clean monoclinic HfO2(-111) surface, C atom (bonded to H and 2 C; one of 3 alike) of intact adsorbed pyridine, coverage = 0.76/nm2 by r²SCAN ΔSCF on r²SCAN+rVV10 geometries (remark: not checked against measurements) → core-level C 1s binding-energy shift (relative to C bonded to H and 2 C in gaseous pyridine, 1.39 and 1.39 Å from its heavy neighbours) 0.20 eV, initial-state part of the C 1s shift (relative to C bonded to H and 2 C in gaseous pyridine, 1.39 and 1.39 Å from its heavy neighbours) 1.31 eV, final-state (screening) part of the C 1s shift (relative to C bonded to H and 2 C in gaseous pyridine, 1.39 and 1.39 Å from its heavy neighbours) -1.11 eV
bare TiN(100), C atom (in C5H9O2; bonded to 2 O and C) of reacted tBuCOOH (split into C5H9O2 (on Ti) and H (on Ti)), coverage 0.86 per nm² by RPBE ΔSCF on r²SCAN+rVV10 geometries (remark: not checked against measurements; other products may be lower) → core-level C 1s binding-energy shift (relative to C bonded to 2 O and C in gaseous tBuCOOH, after adding the adsorbate-free surface's work function) -4.43 eV
H–Si(100)(2×1) with one Si–H bond per dimer atom, C atom (in C8H11O2Si; bonded to 3 H and O; one of 2 alike) of the adsorbed product of the step Si-H* + SiPh(OMe)3 → Si-SiPh(OMe)2* + MeOH, coverage = 0.85/nm2 by r²SCAN ΔSCF on r²SCAN+rVV10 geometries (remark: not checked against measurements; the product may have lower forms) → core-level C 1s binding-energy shift (relative to C bonded to 3 H and O in gaseous SiPh(OMe)3) -0.99 eV, initial-state part of the C 1s shift (relative to C bonded to 3 H and O in gaseous SiPh(OMe)3) 0.43 eV, final-state (screening) part of the C 1s shift (relative to C bonded to 3 H and O in gaseous SiPh(OMe)3) -1.42 eV
dried a-SiO2 with strained, exposed Si atoms and 1.4 free OH groups per nm², C atom (in C2H6N; bonded to 3 H and N; one of 2 alike) of reacted Ta(NMe2)5 (split into C8H24N4Ta (on O) and C2H6N (on Si)), coverage = 0.69/nm2 by r²SCAN ΔSCF on r²SCAN+rVV10 geometries (remark: not checked against measurements; one small patch, and a learned potential made the glass; the surface is metastable, as it has a lower form; other products may be lower) → core-level C 1s binding-energy shift (relative to C bonded to 3 H and N in gaseous Ta(NMe2)5) 1.02 eV, initial-state part of the C 1s shift (relative to C bonded to 3 H and N in gaseous Ta(NMe2)5) 1.40 eV, final-state (screening) part of the C 1s shift (relative to C bonded to 3 H and N in gaseous Ta(NMe2)5) -0.38 eV
Ru(0001), with a quarter layer of O in hcp hollows (2×2), C atom (in C2H6N; bonded to 3 H and N; C-N 1.46 Å) of the adsorbed product of the step Ti(NMe2)4 → Ti(NMe2)3* + NMe2*, coverage 0.99 per nm² by PBEsol ΔSCF on r²SCAN+rVV10 geometries (remark: not checked against measurements; the product may have lower forms) → core-level C 1s binding-energy shift (relative to C bonded to 3 H and N in gaseous Ti(NMe2)4, after adding the adsorbate-free surface's work function) -0.11 eV
Si-terminated bare CoSi2(111) surface (outermost trilayer Si-Co-Si), C atom (in C2H5; bonded to 2 H and C, and to Si of the surface; one of 2 alike) of reacted AlEt3 (split into C2H5Al (on Co and Si) and 2 × C2H5 (on Si)), coverage = 0.91/nm2 by PBEsol ΔSCF on r²SCAN+rVV10 geometries (remark: not checked against measurements; other products may be lower) → core-level C 1s binding-energy shift (relative to C bonded to 2 H, C and Al in gaseous AlEt3, after adding the adsorbate-free surface's work function) -0.75 eV
bare W(110), C atom (in C2H6Al; bonded to 3 H and Al) of reacted AlMe2Cl (split into C2H6Al (on W) and Cl (on W)), coverage 0.88 per nm² by RPBE ΔSCF on r²SCAN+rVV10 geometries (remark: not checked against measurements; other products may be lower) → core-level C 1s binding-energy shift (relative to C bonded to 3 H and Al in gaseous AlMe2Cl, after adding the adsorbate-free surface's work function) -1.88 eV
p(2×2)-O/Ir(111) (0.25 ML, fcc hollow), C atom (bonded to H, 2 C and Ru; one of 7 alike) of intact adsorbed Ru(EtCp)2, coverage = 0.98/nm2 by r²SCAN ΔSCF on r²SCAN+rVV10 geometries (remark: not checked against measurements; partly dissociated, with a bond stretched by over 18%; the hole is probably overscreened in this small cell) → core-level C 1s binding-energy shift (relative to C bonded to H, 2 C and Ru in gaseous Ru(EtCp)2, 1.43, 1.43 and 2.18 Å from its heavy neighbours, after adding the adsorbate-free surface's work function) 0.85 eV, final-state (screening) part of the C 1s shift (relative to C bonded to H, 2 C and Ru in gaseous Ru(EtCp)2, 1.43, 1.43 and 2.18 Å from its heavy neighbours, after adding the adsorbate-free surface's work function) -1.37 eV